{"formula": "ordered Hf0.5Zr0.5SeS0.25Te0.75", "sg": "Pm", "xc": "optPBE-vdW", "remark": "doubtful: the cell and its end members may not have kept one structure", "energy of mixing from Hf2Zr2S5Te3 and Hf2Zr2Se5Te3 in the Pm structure [meV/atom]": 0.844}